First-principles data

crystal  system  functional  closest N···H contact, N of the molecule to H of an inhibitor [Å]  z-position of the precursor Hf relative to the top heavy atom of the undisturbed layer [Å]  net Bader charge on the adsorbed molecule [e]
bare Ru(0001) slab  (cyclopentadienyl)tris(dimethylamido)hafnium adsorbed on a full inhibitor layer of HCOOH (bound by HCOOH → CHO2* + ½ H2; 7.6 per nm²), surface cell area 1.57 nm²  r2SCAN+rVV10  2.24  3.9  0.04